Computed values

Ca₃Si₉B₃₆C in R3m, No. 160; r²SCAN+SOC; intrinsic Seebeck coefficient at 900 K with DOS scattering: -839 μV K⁻¹
LaBi in Fm-3m; HSE06+SOC; intrinsic Seebeck coefficient at 300 K with DOS scattering: -3 μV K⁻¹; intrinsic Seebeck coefficient at 600 K with DOS scattering: -2 μV K⁻¹; intrinsic Seebeck coefficient at 900 K with DOS scattering: -1 μV K⁻¹